| formula | symmetry | system | theory | remark | d_min(P–O), q = +7 [Å] | distance of the P atom from the lattice site, charge +7 [Å] |
|---|---|---|---|---|---|---|
| tetragonal BaTiO3 | P4mm, No. 99 | P dopant on an O site, 1b site, CN = 2 (Ti), d_avg = 2.05 Å | r2SCAN meta-GGA | the perfect host is probably unstable at 0 K; this charge state isn't settled | 1.53 | 1.50 |